Calculated properties

compound; symmetry; case; theory; EA [eV]; experiment
ordered Hf₀.₅Ti₀.₅O₂; C2/m, No. 12; (0 0 1) facet, 6.5 Å film; r²SCAN; 3.23; -
alpha-cristobalite SiO2; P41212; (001) surface, 8.8 Å film; PBE; 4.50; SiO2 (amorphous): electron affinity = 0.9 eV (298 K)